HSE06 + spin-orbit coupling gives the junction between AlGaN (Al fraction 0.5625) and AlGaN (Al fraction 0.75), (0001) orientation, at the in-plane lattice constant of Al<sub>0.5625</sub>Ga<sub>0.4375</sub>N a conduction band discontinuity ΔE<sub>c</sub> (positive if higher in the second layer) of 0.275 eV, a computed E<sub>g</sub>(first layer) of 4.47 eV and a computed E<sub>g</sub>(second layer) of 4.83 eV. r2SCAN+rVV10 with HSE06 band edges gives the I4/mcm CuAl<sub>2</sub>(101)/Fm-3m MgO(100) interface (remark: this method failed a lab check: a barrier's change between two metals on one substrate) an electron Schottky barrier of 2.65 eV and a hole Schottky barrier of 4.05 eV. r2SCAN+rVV10 with HSE06 band edges predicts that an orthorhombic Ag₂BaSnSe₄(010)/rhombohedral KHoS₂(0001) stack (remark: 4f levels left out) has a valence band discontinuity ΔE<sub>v</sub> (positive if higher in the film) of -0.696 eV and a conduction band discontinuity ΔE<sub>c</sub> (positive if higher in the film) of -3.00 eV. r2SCAN+rVV10 with HSE06 band edges predicts that Fm-3m Na2S(111) on Imm2 SrSi6N8(010) has a valence band discontinuity ΔE<sub>v</sub> (positive if higher in the film) of -0.827 eV and a conduction band discontinuity ΔE<sub>c</sub> (positive if higher in the film) of -1.68 eV. r2SCAN+rVV10 with HSE06 band edges gives P4<sub>1</sub>2<sub>1</sub>2 TeO<sub>2</sub>(101) with an I4<sub>1</sub>/amd ScVO<sub>4</sub>(110) overlayer a valence band discontinuity ΔE<sub>v</sub> (positive if higher in the film) of -1.55 eV and a conduction band discontinuity ΔE<sub>c</sub> (positive if higher in the film) of -1.53 eV. r2SCAN predicts that Cd<sub>8</sub>Ni<sub>4</sub>Na [I4/mmm] has a formation energy from the elements of -0.02 eV/atom. r2SCAN+rVV10 with HSE06 band edges gives Cmc2<sub>1</sub> Zn<sub>2</sub>PN<sub>3</sub>(100) with a Pa-3 SrN<sub>2</sub>O<sub>6</sub>(111) overlayer a valence band discontinuity ΔE<sub>v</sub> (positive if higher in the film) of -4.09 eV and a conduction band discontinuity ΔE<sub>c</sub> (positive if higher in the film) of -2.52 eV. r2SCAN+rVV10 predicts that a film of I-4 ZnGa<sub>2</sub>S<sub>4</sub>(100) on Ia-3 In<sub>2</sub>O<sub>3</sub>(100) has an ideal work of separation of 1.21 J/m², a shortest nearest-neighbor distance across the interface of 1.83 Å and a dipole-induced potential shift at the interface of -0.299 eV. r2SCAN+rVV10 predicts that a film of P6<sub>3</sub>/mmc WSe<sub>2</sub>(0001) on I4<sub>1</sub>/a BaAu<sub>2</sub>O<sub>4</sub>(110) has an ideal work of separation of 0.483 J/m², a shortest nearest-neighbor distance across the interface of 2.60 Å and a dipole-induced potential shift at the interface of -1.25 eV. r2SCAN+rVV10 with HSE06 band edges predicts that the P4<sub>2</sub>/mnm CrO<sub>2</sub>(110)/Fd-3m Si(100) interface (remark: this method failed a lab check: a barrier's change between two metals on one substrate) has an electron Schottky barrier of 0.926 eV and a hole Schottky barrier of 0.190 eV. r2SCAN predicts that Al<sub>3</sub>Co<sub>2</sub>Fe<sub>3</sub> [R3m] has a volume per atom of 11.6 Å³/atom. HSE06 + spin-orbit coupling gives the junction between Si and SiGe (Ge fraction 0.03125), (001) orientation, at the in-plane lattice constant of Ge a conduction band discontinuity ΔE<sub>c</sub> (positive if higher in the second layer) of 0.0216 eV, a valence band discontinuity ΔE<sub>v</sub> (positive if higher in the first layer) of -0.0302 eV, a computed E<sub>g</sub>(first layer) of 0.469 eV and a computed E<sub>g</sub>(second layer) of 0.460 eV. r2SCAN+rVV10 predicts that a film of Fm-3m Ba<sub>2</sub>MgWO<sub>6</sub>(100) on P-4m2 AlGaAs<sub>2</sub>(001) [zincblende (100)], lattice match 3 has an ideal work of separation of 1.42 J/m², a shortest nearest-neighbor distance across the interface of 1.88 Å and a dipole-induced potential shift at the interface of -3.10 eV. r2SCAN+rVV10 predicts that a film of Fm-3m Pt(111) on Pm-3m LaPb<sub>3</sub>(110) has an ideal work of separation of 2.99 J/m², a shortest nearest-neighbor distance across the interface of 2.73 Å and a contact potential difference of 2.54 eV. r2SCAN+rVV10 with HSE06 band edges gives Fd-3m C(110) on Im-3 CoSb3(110), fit 2 a valence band discontinuity ΔE<sub>v</sub> (positive if higher in the film) of -1.25 eV and a conduction band discontinuity ΔE<sub>c</sub> (positive if higher in the film) of 3.26 eV. r2SCAN+rVV10 with HSE06 band edges gives a cubic Th₃Sb₄(110)/cubic Rb₂PtCl₆(110) stack a valence band discontinuity ΔE<sub>v</sub> (positive if higher in the film) of 2.18 eV and a conduction band discontinuity ΔE<sub>c</sub> (positive if higher in the film) of -0.698 eV.